{"formula": "A15 IrNb₃", "case": "substitutional Sb on the Ir site, 25% Sb-doped", "xc": "HISS", "density of states within about 0.4 eV of the Fermi energy [states/eV per atom]": 0.672}
{"formula": "monoclinic Ni₃Pt₅Co₂", "sg": "C2/m", "xc": "DFT (PBEsol)", "remark": "without LO-TO splitting", "top zone-centre optical mode [cm^-1]": 245}
{"formula": "monoclinic Zn₃Cd₂S₅", "sg": "Cm", "xc": "hybrid DFT (HSE06)", "calculated largest spacing between adjacent energy levels near the Fermi level [eV]": 2.639, "calculated E_gap (HOMO-LUMO) [eV]": 2.639}
{"formula": "Ge4Si5C3", "sg": "P3m1", "xc": "hybrid DFT (HSE06)", "density of states within about 0.4 eV of the Fermi energy [states/eV per atom]": 0.109}